r2SCAN with half a core hole predicts that an O atom (neighbours Ga at 1.86 Å (which has 3 O), Zn at 1.93 Å (4 O), In at 2.15 Å (5 O); 2.1 Å from the defect) at an O vacancy (charge 0; the missing O was bonded to 3 Ga; nearest metals Ga at 1.7 Å, Ga at 1.9 Å, Ga at 2.4 Å, Ga at 2.8 Å and Zn at 3.3 Å) in InGaZnO4 (amorphous, quench rate = 3 K/ps) (broadened by 1 eV, energy scale aligned to the experimental peak of ZnO) (remark: such values missed their lab check; a learned potential made the glass) has an O K-edge absorption threshold (taken at a cross-section of 0.25 Mb) of 531.20 eV, an absorption-weighted mean photon energy ⟨E⟩ at the O K edge from 528 to 548 eV of 538.71 eV and an energy position E_max of the only O K-edge XAS maximum of 537.8 eV.